Computed values

Si(110), with one H on each top Si atom, etch step (*Si)(*SiH)2SiH + HF(g) + H2O(g) → (*SiH)2SiHF + *SiH + H2O(g) (HF breaking the Si-Si back bond, with H2O as the proton's relay), 1.25 nm² cell
functional: r²SCAN+rVV10
length of the new Si-F bond in the product: 1.62 Å
length of the new Si-H bond in the product: 1.49 Å

a-Si3N4 with 4.3 NH2/nm² and 4.3 NH/nm², reaction N-H* + MoCl5 → N-MoCl4* + HCl at a full inhibitor layer of methanesulfonic acid (bound by MeSO3H + NH2* → CH3SO3* + NH3; 3.4 per nm²), 1.16 nm² cell, gas at 10 Pa
functional: transition-state theory on rev-vdW-DF2//r²SCAN+rVV10
remark: not checked against measurements; an unconfirmed saddle; its edge-sharing tetrahedra may be unusually reactive; one patch of a glass that a learned potential made; the slab has a lower form; with estimated vibrations
log10 of the net rate per site in s⁻¹, ignoring competing reactions (250 °C): -16.9
log10 of the net rate per site in s⁻¹, ignoring competing reactions (400 °C): -13.6
log10 of the net rate per site in s⁻¹, ignoring competing reactions (550 °C): -11.5

hydrogenated amorphous silicon carbide (SiC:H) with 42% H (modelled as Si40C44H60), reaction Si-C + NH3 → Si-NH2 + H-C of one molecule with one Si-C bond, at one 1.91 Å bond picked for a low transition state and for a low product, with the attacked Si bonded to 1 H and 3 C, and the leaving C to 1 H and 3 Si at angles of 101°, 103° and 131° to the bond, with the molecule beside it, before it reacts
functional: r²SCAN+rVV10
remark: the glass is a bond-switching model
distance from the attacked Si to the leaving C: 1.92 Å
distance from the attacked Si to the molecule's N: 3.75 Å
distance from the molecule's N to the transferred H: 1.02 Å
distance from the leaving C to the transferred H: 4.16 Å

the Al vacancy on Al/Cu-terminated C2/m CuAl(001), ideal cut, lowest-energy termination, cell with β = 125°
functional: PBEsol
remark: not checked against measurements; its lowest form is Cu vacancy plus Cu on Al's site
effective formation energy (against the bulk, stoichiometric crystal at 300 °C): 0.94 eV

SiCl2SiCl3* → SiCl3* + SiCl2* on the Si-terminated ZrSi2(021) surface (c < a < b)
functional: optB88-vdW//rev-vdW-DF2
remark: the same calculation in rev-vdW-DF2 missed its lab check
activation barrier from the adsorbed reactant: 0.81 eV

t-BaTiO3 with V_O at the 180° DW on (100), with a and b clamped to SrTiO3, charge +2, defect at (0.5, 0, 0.5) of the non-polar parent's cell, one defect per 65 Å² of wall
functional: r²SCAN+rVV10
remark: not checked against measurements; uncorrected for its images' field, which can attract the wall
binding energy to the wall (positive if they attract): 0.002 eV
size of its energy difference between the two domains: 0.000 eV

elementary reaction chain-C6* → CCCCC* + C* over Rh(211), chain-C6: a chain of bare carbon atoms
functional: r²SCAN+rVV10//rev-vdW-DF2
remark: the same calculation in rev-vdW-DF2 missed its lab check; the slab's lower magnetic state isn't used
activation barrier from the adsorbed reactant: 1.11 eV

H-covered Si(001)-2×1, reaction Ge2H6(g) + H* → GeH3* + GeH4(g) (exchange with a surface group; the molecule's Ge atom gives one of its own H atoms to the leaving group, and takes the surface's) at a surface Ge atom next to Si, 2.36 nm² cell
functional: ωB97M-V//r²SCAN+rVV10
remark: not checked against measurements
activation barrier (from the adsorbed state): 1.82 eV
transition-state energy (relative to the separated reactants): 1.33 eV
reverse barrier (from the adsorbed products): 1.91 eV
overall barrier (largest rise from any state to a later one, desorption included): 1.82 eV

wurtzite AlN co-doped with Mg (12.5% of cation sites) and Mo (4.17% of cation sites), stress-free, one quasi-random Al40Mg6Mo2N48 cell
functional: r2SCAN
longitudinal sound speed along c at open circuit: 9.88 km/s

strontium-doped ZrO2, monoclinic P21/c polymorph, 9.38% cation-site substitution, 4.69% of O sites vacant as compensation, stress-free, one quasi-random Zr29Sr3O61 cell
functional: PBEsol
remark: not checked against measurements
energy relative to the polar Pca21 phase: -25.9 meV per formula unit

clean anatase TiO2(101), etch step *TiCl + HCl(g) → *TiCl-Cl + H (on 1 O) (HCl splitting its H-Cl bond; once the site has reacted with 1 HCl), 1.16 nm² cell
functional: r²SCAN+rVV10
remark: not checked against measurements; a higher saddle may lie on the way; other bonds change too; the product isn't quite the equation's; the saddle covers only a later part of the step; the saddle covers only part of the step
reverse barrier: 0.52 eV

the gas-phase ion-pair formation e⁻ + RhCp(C2Me2)(CO) → RhCp(C2Me2)⁻ + CO⁺ + e⁻, C2Me2: 2-butyne
functional: r²SCAN-D4//ωB97X-D3(BJ)
remark: not checked against measurements
thermochemical threshold energy at 0 K: 14.74 eV